Computed values

gallium arsenide (GaAs), vanadium-for-Ga substitution
functional: DFT-HSE06
V–As nearest-neighbour bond length for charge 0: 2.45 Å
displacement of V from the lattice site in charge state 0: 0.09 Å
V–As nearest-neighbour bond length for charge -1: 2.48 Å
displacement of V from the lattice site in charge state -1: 0.10 Å